PBE+D3(BJ) predicts that AsSbSe2Te (space group R3m) has a formation enthalpy of -0.12 eV atom⁻¹.
LDA predicts that 3R-MoSSe (remark: doubtful: it includes the strain energy of another functional's geometry) has a formation enthalpy of -0.91 eV atom⁻¹.